At the r2SCAN meta-GGA level, Nb3AlCN3 (Pmm2, #25) shows a density of states within about 0.4 eV of the Fermi level of 0.319 states/eV per atom.